Os3YO9 (space group P21/m); r²SCAN; volume: 11.8 Å³/atom